Compound  Space group  Case  experimental value  Method  Remark  E_f [eV/atom]
TaCo  No. 63  -  -  OFR2  -  -0.24
Mo3Rh2Cu3  R32  -  -  HSE  -  0.21
In2Au2Sn  No. 156  -  -  GGA-PBEsol  -  -0.06
Pb5MgSe6  No. 12  -  -  r²SCAN  -  -0.79
Hf2MnCdC  No. 123  -  -  HSE  doubtful: it includes the strain energy of another functional's geometry  0.03
CaSn2  No. 166  -  -  GGA-PBEsol  -  -0.51
Lu2ScNbO7  No. 63  -  -  r²SCAN  -  -3.52
CuAl3P2Te2  No. 115  -  -  MACE-MPA-0 (machine-learned potential)  -  -0.45
K2CdGeSe4  No. 82  -  -  LDA  -  -0.75
MgTiBr6  R-3  -  -  SevenNet-l3i5 (machine-learned potential)  -  -1.30
Cr3Co13  No. 38  -  -  GGA-PBEsol  doubtful  0.06
ordered Mg0.5Zn0.5Pd  No. 221  -  -  r²SCAN  -  -0.66
Nb3Co4Ge4  No. 71  -  -  GGA-PBEsol  -  -0.43
ScIrFeB2  I-4m2  -  -  LDA  doubtful  -0.66
Mg4Zn3O7  No. 166  R-3m-type order, 14% pairs of dissimilar atoms  -  r²SCAN  -  -2.40
ZnNiN  No. 123  -  -  GGA-PBEsol  -  0.16
Sr3Pd3Ga2Sn  Cm  -  -  GGA-PBEsol  -  -0.65
IrPd8  No. 139  -  -  HSE  -  0.07
LaO2  No. 225  -  -  WC  doubtful: a missing or small moment may come from starting with too little spin, or none  -2.78
Y6CP2S3  No. 12  -  -  OFR2  doubtful: it includes the strain energy of another functional's geometry  -1.87
Hg2CdTe3  P-3m1  -  -  PBEsol+D3(BJ)  -  -0.11
AsS  P-3m1  -  AsS (α, realgar, P21/c): formation enthalpy = -31.8 kJ/mol, or -0.165 eV/atom (298.15 K)  rev-vdW-DF2  -  -0.17
B4N2AsSb  No. 115  -  -  GGA-PBEsol  -  0.34
Au2CdSiS4  Pmn21  -  -  PET-OMat-S (machine-learned potential)  -  -0.36
Y6Rh2Al5SnGe4  No. 38  -  -  rev-vdW-DF2  doubtful: it includes the strain energy of another functional's geometry  -0.83
Ru6Rh6CuNi3  No. 42  -  -  r2SCAN+rVV10  -  0.10
In5Ga3Bi8  C2/m  -  -  LDA  doubtful: it includes the strain energy of another functional's geometry  0.08
HfRhP  No. 62  -  -  r²SCAN  -  -1.32
ZrAuGa  No. 187  -  -  GGA-PBEsol  -  -0.67
CrPt3Se8  C2/m  -  -  OFR2  doubtful: it includes the strain energy of another functional's geometry  -0.46
Ag2HgSiSSe3  No. 8  -  -  LDA  doubtful: it includes the strain energy of another functional's geometry  -0.23
In2BiSe  Fd-3m  -  -  GGA-PBEsol  -  -0.16